Simulation summary

formula	symmetry	system	method	remark	result
CdPb5S2Se4	No. 1	on the lattice of CdHg5S2Se4	HISS+SOC	-	calculated energy band gap 0.56 eV
GeTe2	P41212	-	HSE06	-	density ρ 5.140 g/cm3; ⟨d_NN⟩ 2.579 Å; unit-cell edge length a 6.684 Å; c lattice constant 9.481 Å; mean distance between the tellurium site and the 2 closest atoms 2.602 Å
HfTaPd10	C2/m	-	r2SCAN	-	density of states within about 0.4 eV of the Fermi energy 0.452 states/eV per atom
Ba5SrZrO8	Immm	-	PBEsol	-	mean clamped-ion dielectric constant 3.965; static refractive index n(0) averaged over directions 1.991
1T-NbTe2	-	-	r2SCAN+D3(BJ)	-	density of states within about 0.2 eV of the Fermi energy 0.633 states/eV per atom; average v_F 4.525 10⁵ m/s
hafnium tantalum niobium carbide (HfTaNbC3)	No. 44	-1.5% uniaxial strain along [100], other dimensions held	HSE06	-	density of states within about 0.2 eV of the Fermi energy 0.246 states/eV per atom; elastic strain energy 5.074 meV atom⁻¹; stress along the uniaxial loading direction (positive for tension) -9.623 GPa
zirconium vanadium indium carbide (ZrVInC)	No. 164	-	MS-PBEl	-	calculated energy band gap 0.00 eV
MgBiSbF8	No. 8	-	PET-MAD-S 1.6+D3(BJ) (machine-learned potential)	-	volume per atom 13.9 A^3/atom
Ca-La-Ga compound CaLa2Ga3	No. 123	+1.2% uniaxial strain along [001]	LDA	-	calculated energy band gap 0.00 eV
Rh5Au	P4/mmm	-	optB88-vdW	-	volume per atom 14.7 A^3/atom
SiN2	Pa-3	-	r2SCAN	-	calculated energy band gap 5.76 eV
niobium sulfide (Nb2S)	No. 129	-	r2SCAN+rVV10	-	volume per atom 17.1 A^3/atom
barium rhodium cobalt phosphide (BaRhCoP2)	No. 119	-	r2SCAN	without LO-TO splitting	top zone-centre optical mode 379 cm⁻¹
MgGeAsP	I212121	-	mBJ	-	calculated energy band gap 1.98 eV
Ga2AlBSb4	No. 156	+1% biaxial strain in the (0001) plane	r2SCAN+SOC	-	calculated energy band gap 0.00 eV
ordered MoAs1.75P0.25	No. 156	-	PBEsol	-	aggregate shear-wave velocity V_S 2.841 km s⁻¹; θ_D from elastic constants 359.2 K